{"compound": "Pd3Pt2Zn2", "space_group": "C2/m, #12", "method": "DFT-PBEsol", "formation energy per atom [eV/atom]": -0.34}
{"compound": "Ba4GeMg4Pb3", "space_group": "I4mm, #107", "method": "PET-OMAD-S (machine-learned potential)", "formation energy per atom [eV/atom]": -0.51}
{"compound": "Mg2PbSiP4", "space_group": "I-4", "method": "DFT-r2SCAN", "formation energy per atom [eV/atom]": -0.37}
{"compound": "LaAg2SnGe", "space_group": "I4mm", "method": "MS-B86bl", "remark": "doubtful: it includes the strain energy of another functional's geometry", "formation energy per atom [eV/atom]": -0.53}
{"compound": "Cl5Fr2OW", "space_group": "I4mm, #107", "method": "DFT-r2SCAN", "formation energy per atom [eV/atom]": -1.82}
{"compound": "Bi2OS2", "space_group": "C2/m", "system": "sheet, 1 layer", "method": "rVV10", "formation energy per atom [eV/atom]": -0.62}
{"compound": "Cs2RbNbOF5", "space_group": "I4mm", "method": "DFT-r2SCAN", "formation energy per atom [eV/atom]": -3.02}
{"compound": "Al2Nb2Ti3", "space_group": "R-3m, #166", "method": "DFT (LDA)", "formation energy per atom [eV/atom]": -0.23}